crystal & symmetry & case & method & result \\
\hline
NiPt5Cu6 & Immm & - & r2SCAN meta-GGA & density of states at the Fermi level with spin-orbit coupling 0.73 per eV per atom; binding energy per atom relative to free atoms (SOC included) 4.58 eV/atom \\
Ge2IrTe2Se2 & C2/m & 193Ir Mössbauer spectrum & r²SCAN+rVV10 & chemical isomer shift of Ir relative to iridium metal -0.29 mm/s \\
ZnNi$_3$Ca$_2$Si$_4$ & P$\bar{4}$m2, No. 115 & - & r2SCAN meta-GGA & real part of the relative permittivity at 633 nm -5.2; Im(ε) at 633 nm 10 \\
Ni2CrSe4 & Imma & - & r2SCAN meta-GGA & atomic volume 19 Å³ per atom \\